Simulation summary

Q: What does PBEsol give for S replacing N (site 5 of 6) in trigonal TaZr$_2$Hf$_3$N$_6$ (P3m1) (1-in-24 replacement)?
A: The energy of substitution is 2.64 eV.

Q: What does LDA give for a neutral Mo self-interstitial in tetragonal In$_3$MoZr$_4$ (P4/mmm) (32-site supercell, all Δμ = 0 relative to the elemental phases) (remark: doubtful: it includes the strain energy of another functional's geometry)?
A: The defect formation energy is 1.93 eV.

Q: What does PBEsol+D3 give for monoclinic Ga$_3$NAsSb (Cm)?
A: The D(E) averaged from about 0.4 eV below to about 0.4 eV above E$_F$ is 0.116 states/eV per atom.

Task: estimate the HSE06 result for Sb replacing Te (next to 3 Pb and 3 Sn) in rhombohedral SnPb$_3$Te$_4$ (R-3m) (1-in-16 replacement) (remark: doubtful: the cells may differ in a second way, such as a distortion that only some of them made, so their differences needn't come from the stated change).
Answer: calculated largest gap near E$_F$ 0.678 eV and calculated highest occupied to lowest unoccupied eigenvalue gap 0.000 eV

Q: What does HSE06 give for Hf replacing La (next to 2 S, 1 Sn and 3 Te) in triclinic Sn$_2$La$_6$Te$_3$S (P-1) (1-in-18 replacement) (remark: doubtful: it includes the strain energy of another functional's geometry)?
A: The energy of substitution is 3.19 eV.

Task: estimate the PET-OMat-S (machine-learned potential) result for orthorhombic RuFeScCP (Cmc2$_1$).
Answer: mean atomic volume 12.9 Å³/atom

Q: What does r2SCAN give for half-Heusler RhThSb?
A: The a-axis lattice constant is 6.704 angstrom, the mass per unit volume is 10.07 g/cm^3, the average nearest-neighbor distance is 2.903 angstrom and the minimum atomic pair distance r$_{min}$ is 2.903 angstrom.
Experiment gives it a = 6.663 Å (MgAgAs type).

Q: What does SevenNet-0 (machine-learned potential) give for the (11-20) surface of RuCo2Ag (P3m1) (6.6 Å film)?
A: The surface formation energy is 1.82 J m-2.